Calculated properties

crystal  symmetry  case  theory  remark  result
Nb3N  Pnma  (001) surface, 8.1 Å film  vdW-DF-cx  -  density of states N(E) averaged over approximately E_F ± 0.2 eV 0.808 states/eV per atom
Sr2AgGe2(001) surface  No. 12  9.8-Å-thick slab  HISS  -  density of states N(E) averaged over approximately E_F ± 0.2 eV 0.523 states/eV per atom
SrPdAl3  I4mm  (100) surface, 8.7 Å film  mBEEF  doubtful  density of states N(E) averaged over approximately E_F ± 0.2 eV 0.477 states/eV per atom
Ba2RhNi2(10-10) surface  No. 166  3.7-Å-thick slab  optB86b-vdW  doubtful: a label or description may not fit the structure that was computed  density of states N(E) averaged over approximately E_F ± 0.2 eV 1.234 states/eV per atom; spin polarisation near the Fermi level -16.06 %; highest spin moment of any atom 0.391 μ_B
BaPd2Al  No. 59  -  MS-PBEl  -  density of states N(E) averaged over approximately E_F ± 0.2 eV 0.364 states/eV per atom
ZrNb3C3  No. 160  -  hybrid DFT (HSE06)  -  density of states N(E) averaged over approximately E_F ± 0.2 eV 0.601 states/eV per atom
Zr3Co2Ga4(010) surface  No. 12  8.1-Å-thick slab  r2SCAN+rVV10  -  density of states N(E) averaged over approximately E_F ± 0.2 eV 0.686 states/eV per atom
VCo2NiSi5  No. 156  -  r2SCAN+rVV10  -  density of states N(E) averaged over approximately E_F ± 0.2 eV 0.227 states/eV per atom
Hf4ZrC5(110) surface  No. 139  6.9-Å-thick slab  hybrid DFT (HSE06)  -  density of states N(E) averaged over approximately E_F ± 0.2 eV 0.089 states/eV per atom
AuBi  -  (001) film, ~12 Å thick  SG4  -  density of states N(E) averaged over approximately E_F ± 0.2 eV 0.481 states/eV per atom
Ba2SrReO6  C2/m  -  DFT-PBEsol  -  density of states N(E) averaged over approximately E_F ± 0.2 eV 0.520 states/eV per atom
IrCuZnGa(100) surface  No. 119  7.6-Å-thick slab  DFT (r2SCAN)  -  density of states N(E) averaged over approximately E_F ± 0.2 eV 0.375 states/eV per atom
LaZr8(001) surface  No. 139  4.5-Å-thick slab  TASK  doubtful  density of states N(E) averaged over approximately E_F ± 0.2 eV 0.984 states/eV per atom
Hf4AuS8(001) surface  No. 216  15.6-Å-thick slab  DFT-PBEsol  -  density of states N(E) averaged over approximately E_F ± 0.2 eV 0.297 states/eV per atom
MgHfSb  P4/nmm  (001) surface, 14.7 Å film  HSE12  -  density of states N(E) averaged over approximately E_F ± 0.2 eV 0.211 states/eV per atom
Zr3TiVN5(010) surface  No. 44  8.9-Å-thick slab  hybrid DFT (HSE06)  not the ground state  density of states N(E) averaged over approximately E_F ± 0.2 eV 0.141 states/eV per atom; highest spin moment of any atom 2.147 μ_B
Rb2TcBr2I4  C2/m  (001) surface, 12.6 Å film  MS-B86bl  -  density of states N(E) averaged over approximately E_F ± 0.2 eV 1.388 states/eV per atom
Sc3GeS2(11-20) surface  No. 164  3.7-Å-thick slab  DFT (r2SCAN)  -  density of states N(E) averaged over approximately E_F ± 0.2 eV 0.516 states/eV per atom
MnAl6Si2(10-10) surface  No. 189  17.7-Å-thick slab  optB86b-vdW  -  density of states N(E) averaged over approximately E_F ± 0.2 eV 0.405 states/eV per atom
Hf2Ta2C3(11-20) surface  No. 160  6.4-Å-thick slab  BEEF-vdW  -  density of states N(E) averaged over approximately E_F ± 0.2 eV 0.591 states/eV per atom
TaGe  No. 198  -  hybrid DFT (HSE06)  -  density of states N(E) averaged over approximately E_F ± 0.2 eV 0.271 states/eV per atom
Y2RhZn6(11-20) surface  No. 164  11.1-Å-thick slab  hybrid DFT (HSE06)  -  density of states N(E) averaged over approximately E_F ± 0.2 eV 0.476 states/eV per atom
IrPt  No. 141  -  r2SCAN+SOC  -  density of states N(E) averaged over approximately E_F ± 0.2 eV 1.097 states/eV per atom; avg. Fermi velocity v_F 4.053 10⁵ m/s
Ta5Co(100) surface  No. 12  4.8-Å-thick slab  DFT (r2SCAN)  doubtful: the cells may be in different spin or electronic states, so their differences needn't come from the stated change  density of states N(E) averaged over approximately E_F ± 0.2 eV 0.806 states/eV per atom